DFT results

- spinel ZnAl2S4, N_{S} center: HSE06 hybrid DFT (+/−) charge transition level below the CBM 2.86 eV
- Hf3ZrO8 [P1, no. 1], Nd_{Zr} center, in the growth that favours it most: r2SCAN with HSE06 band edges formation energy with the Fermi level at midgap 0.18 eV
- Ba2SeS [R-3m, no. 166], S_{Se} center: r2SCAN+rVV10 with HSE06 band edges (remark: Its formation energy is below zero at every Fermi level, so either the crystal takes up this defect in bulk, or a competing phase that would limit it isn't listed) (+/0) charge transition level above the VBM 0.01 eV, (+/0) charge transition level below the CBM 2.89 eV
- Y2Ni2Sn [Immm, no. 71], (101) surface, Sn-terminated, with Y beneath: r2SCAN meta-GGA workfunction 4.27 eV
- berlinite (AlPO4), O_{i} center: r2SCAN with HSE06 band edges (+/0) charge transition level above the VBM 1.32 eV, (+/0) charge transition level below the CBM 6.39 eV, (0/−) charge transition level above the VBM 3.94 eV, (0/−) charge transition level below the CBM 3.77 eV, (−/2−) charge transition level above the VBM 4.26 eV, (−/2−) charge transition level below the CBM 3.45 eV
- YCuTeS [P21/c, no. 14], N_{S} center: r2SCAN with HSE06 band edges (0/−) charge transition level above the VBM 0.01 eV, (0/−) charge transition level below the CBM 1.12 eV
- zinc-blende ZnSe, Li_{Zn}-V_{Se}: HSE06 hybrid DFT total magnetic moment in charge state +1 0 μ_B, total magnetic moment in charge state -1 0 μ_B
- Ag2CdSiTe4 [I-42m], neutral Te vacancy, Te-rich: r2SCAN+rVV10 formation energy before relaxation 3.07 eV, change in total magnetization 0.0 μ_B
- triclinic Gd2Si2O7, (001) surface, O-terminated, with O and O beneath: r2SCAN meta-GGA occupied surface-state energy relative to the VBM 0.38 eV, direction-averaged surface stress (tensile positive) -0.1 N/m
- Ba3Y2O6 [I4/mmm], O vacancy, site 8g at 0 0.5 0.08: DD-RSH-CAM (remark: further charges may be stable) (2+/+) charge transition level above the VBM 3.85 eV, (2+/+) charge transition level below the CBM 1.48 eV, (+/0) charge transition level above the VBM 4.56 eV, (+/0) charge transition level below the CBM 0.77 eV
- monoclinic NiP2 [C2/c], (001) surface, ending in P over Ni: r2SCAN meta-GGA surface relaxation Δz of the outer P atoms (relative to the slab center, outward positive) -0.17 Å
- Pb6B10O21 [P-1, no. 2], Si_{B} center, site 2i at 0.44 0.57 0.8, in the growth that favours it most: r2SCAN with HSE06 band edges formation energy E_f of the defect with charge +1 for a Fermi level at the top of the valence band -1.34 eV, formation energy E_f of the defect with charge 0 for a Fermi level at the top of the valence band 1.97 eV, formation energy E_f of the defect with charge -1 for a Fermi level at the top of the valence band 6.05 eV